Computed values

Task: estimate the r²SCAN molecular dynamics result for one impact of a neutral 25 eV He atom on fluorinated monoclinic HfO2(-111), with 18.3 F per nm² (incident along the normal, aimed at a point 0.1 Å from the highest Hf atom, on a line that passes 0.54 Å from F 1.8 Å above the top and 0.10 Å from Hf at the top, slab at 0 K, depths below the host's highest atom, negative above it) (remark: one trajectory, not a mean).
Answer: projectile depth d(t = 0.4 fs) -4.50 angstrom, projectile depth d(t = 2.2 fs) -3.85 angstrom, projectile depth d(t = 4.1 fs) -3.20 angstrom, projectile depth d(t = 6.2 fs) -2.57 angstrom, projectile depth d(t = 7.2 fs) -2.35 angstrom and projectile depth d(t = 9.4 fs) -2.12 angstrom

Q: What does r²SCAN molecular dynamics give for one impact of a neutral 25 eV Xe atom on Cl:Si0.5Ge0.5(100)-2×1 with one terminal Cl on each of the two atoms of every dimer (incident along the normal, on a line that passes 0.53 Å from Cl 2.0 Å above the top and 1.22 Å from Ge at the top, slab at 0 K, at the moment of the greatest force on the projectile) (remark: the slab is thin for this impact; one trajectory, not a mean)?
A: The depth of the impinging particle referenced to the topmost atom of the host (positive downwards) is -3.51 angstrom.